Simulation summary

With PBEsol+DMFT, we obtain for trigonal Mg₄Rh₂Ag₃ (P3̄m1, no. 164) a maximum dynamically screened moment of a d shell in the paramagnetic state of 0.029 μ_B, a highest instantaneous on-site magnetic moment of the d electrons of 0.936 μ_B and a m*/m_band of 1.046. With DFT-HSE06, we obtain for the (10-10) surface of VIrGa (P-62m) (6.2 Å film) a spin polarization near the Fermi level of 2.21 % and a maximum atom-resolved spin moment of 2.140 μ_B. With r2SCAN+D3(BJ)+SOC, we obtain for a neutral Si-site vacancy (V_Si) in orthorhombic SiSn (Fmmm, no. 69) (32-atom cell) a density of electronic states g(E) within roughly 0.4 eV on either side of the Fermi level of 0.182 states/eV per atom. With MACE-MPA-0+D3(BJ) (machine-learned potential), we obtain for Cr on the Mg site (Cr_Mg) in hexagonal MgMoN₂ (P6₃/mmc, no. 194) (1 in 8) a ΔE_sub of 1.79 eV. With DFT-r2SCAN, we obtain for Mg on the Ag site (Mg_Ag) (4-fold site) in orthorhombic Sr₂Ag₃ZnAl₄ (C222, no. 21) (1 in 9) a unit-cell parameter a of 6.318 Å, a lattice parameter b of 6.299 Å, a unit cell dimension c of 11.02 Å, a mean dopant–neighbour distance over the 4 closest atoms of 2.758 Å and a relative change in volume per atom of 1.060 %. Calculations on orthorhombic KH₂NiPO₅(100) (Pmn2₁, no. 31) (11.0 Å film) with DFT (LDA) yield a magnetic moment of 0.20 μB/atom. With PET-OMat-S (machine-learned potential), we obtain for hexagonal Sc₂GeN (P6₃/mmc, no. 194) a B0 of 113 GPa. With r2SCAN+D3(BJ)-ATM, we obtain for rhombohedral CuHfNS(112̄0) (R3̄m, no. 166) (5.4 Å film) a computed min. direct gap of 1.083 eV. Calculations on rhombohedral ScMoO₂ (R3̄m, no. 166) with DFT-HSE06 yield a computed band gap of 0.00 eV. Calculations on cubic TaTcIrAl(110) (F4̄3m, no. 216) (13.1 Å film) with PET-OMat-S (machine-learned potential) yield an E_surf of 2.56 J/m^2. With DFT-r2SCAN, we obtain for hexagonal Ir₂B₃(101̄0) (P6₃/mmc, no. 194) (5.4 Å film) a density of electronic states g(E) within roughly 0.2 eV on either side of the Fermi level of 0.148 states/eV per atom. With DFT-r2SCAN, we obtain for the (100) surface of In2AlN3 (I-4m2) (10.1 Å film) an ionization energy of 5.38 eV. Calculations on a neutral Ti-site vacancy (V_Ti) in rhombohedral Mg₂ScTi₃S₈ (R3̄m, no. 166) (28-atom cell) with N12 yield a density of electronic states g(E) within roughly 0.4 eV on either side of the Fermi level of 0.390 states/eV per atom. With optB88-vdW, we obtain for Pb substituting for Si in Hf2Si (I4/mcm) (1 in 8) a density of electronic states g(E) within roughly 0.4 eV on either side of the Fermi level of 0.481 states/eV per atom. Calculations on tetragonal ScPdIn₅ (P4/mmm, no. 123) with WC yield a density of electronic states g(E) within roughly 0.4 eV on either side of the Fermi level of 0.418 states/eV per atom. Calculations on tetragonal Hg₂ZnTe₃(100) (I4̄m2, no. 119) (4.5 Å film) with r2SCAN+D3(BJ) yield an E_surf of 0.26 J/m^2.